Computed values

## Zr3S2Se4 (P-3m1)
HSE06+D3(BJ) results
calculated direct gap Eg,dir: 1.353 eV

## In5Al3P5As3 (P3m1)
r2SCAN results
lattice parameter along the a axis: 4.102 Å
unit-cell parameter c: 27.07 Å
ρ: 4.356 g/cc
mean nearest-neighbor separation: 2.490 Å